Calculated properties

Q: What does r2SCAN+rVV10 give for a free-standing (100) slab of polar orthorhombic (Pca21) HfO₂ with 6 cation layers (In-doped in the second cation plane, 2 Hf replaced and 1 O removed per 1×2 cell of 51 Å², no adsorbates, polar axis c) (remark: not checked against measurements)?
A: The avg. effective CN of In is 5.55, the average In bond length is 2.148 Å, the mean In Bader charge is 1.96 e, the min. In–In pair distance is 3.64 Å, the d_min(In–V_O) is 2.09 Å and the avg. bond-vector change (far from dopants) is 0.02 Å.

Q: What does r2SCAN ΔSCF on HSE06 geometries give for a Zn atom (bonded to 4 O at 1.95 to 2.06 Å; 2.6 Å from the defect's centre; 1.8 Å into the amorphous InGaZn4O7 from the interface) at an O vacancy (charge +2; 0.6 Å into the amorphous InGaZn4O7 from the interface) in a stack of a-HfO₂-coated a-InGaZn₄O₇ (remark: atoms' shifts narrowly missed their lab check; one small model of the interface; includes a wider rearrangement of the stack)?
A: The ΔBE(Zn 2p) vs. the interior mean of defect-free amorphous InGaZn₄O₇ is -0.09 eV.

Task: estimate the PBEsol on r2SCAN+rVV10 geometries result for perovskite SrZrO3 with 2 K for Sr and 1 O vacancy in 8 formula units (lowest arrangement found, stress-free, space group Pm, pseudocubic axes a ≤ b ≤ c) (remark: not checked against measurements).
Answer: average Born effective charge of Zr along the a axis 5.87 e, mean Born effective charge Z*_bb of Zr 5.95 e, mean Z*_cc(Zr) 5.52 e, average Born effective charge of O along the a axis -2.78 e, mean Born effective charge Z*_bb of O -2.83 e and mean Z*_cc(O) -2.68 e

Q: What does r²SCAN give for the Zn–vacancy complex (Zn_In–V_In) in cubic indium oxide (energetically preferred configuration in each charge state) (remark: the supercell may bias an open shell's anisotropy; not checked against measurements)?
A: The lower bound over defect orientations of the formation energy change per unit tensile biaxial strain in the (001) plane, charge -1, Fermi level at VBM is -6 meV/%, the maximum dE_f/dε over defect orientations for biaxial tensile strain in the (001) plane, q = -1, E_F at the VBM is 67 meV/%, the dE_f/dε for uniaxial stress ∥ [110] (ε > 0 in tension, q = -1, E_F = E_VBM, min. over orientations) is -40 meV/% and the maximum strain derivative of the defect formation energy over orientations, uniaxial tension along [110], charge state -1, Fermi level at the VBM is 85 meV/%.

Q: What does LAK on r2SCAN geometries give for an O atom (bonded to 2 In and 1 Ga; 2.83 Å from the defect) at an O vacancy holding one H (charge -1; as H on metal; the missing O was bonded to 2 In and 2 Zn; nearest metals In at 1.4 Å, In at 2.3 Å, Zn at 2.4 Å, Zn at 3.1 Å and Zn at 3.1 Å) in amorphous phase of In-Ga-Zn-O with 2:1:3 cation stoichiometry (remark: such values missed their lab check; a learned potential made the glass; it may ionize in a larger cell; metals trap two of the electrons, and in HSE06 such forms are almost never as stable as charge +1)?
A: The NQCC C_Q for ¹⁷O is 4.07 MHz.

Q: What does ωB97X-D3(BJ) give for the homogeneous gas-phase silylation step Ta(CH₃O)₅ + Si₂H₆ → Ta(CH₃O)₄(SiH₃) + SiH₃OCH₃?
A: The change in entropy from reactants to products at 298 K and 1 bar is 15.3 J/(mol K) and the ZPE correction to ΔH_rxn is 2.6 kJ mol⁻¹.

Task: estimate the r²SCAN result for an In atom (bonded to 5 O; to 6 O without the defect; 2.58 Å from the defect) at an O vacancy (charge +2; the missing O was bonded to 2 In and 2 Zn; nearest metals Zn at 2.1 Å, In at 2.2 Å, In at 2.6 Å, Zn at 2.8 Å and Zn at 3.1 Å) in amorphous In-Ga-Zn oxide (In:Ga:Zn = 5:1:6) (remark: not checked against measurements; a learned potential made the glass; without the cell's charged background, about 0.2 eV higher per unit of positive charge; with the core hole its sign may differ).
Answer: initial-state In 1s core-level shift (CLS) from the mean In binding energy in the defect-free film 0.45 eV and initial-state In 1s core-level shift (CLS) from the same atom's binding energy in the pristine structure 0.45 eV

Task: estimate the HSE06 result for the Mg–vacancy complex (Mg_Ti–V_O) in rutile titanium dioxide (charge -1, spin 1/2, about C1 symmetry, nucleus: Ti with 6 O at 1.97 to 2.05 Å, with the most spin) (remark: hardly checked against measurements for such a metal; the orbital term is left out, and may be large).
Answer: axial component of the ⁴⁷Ti hyperfine tensor, (A∥ − a_iso)/2 14.0 MHz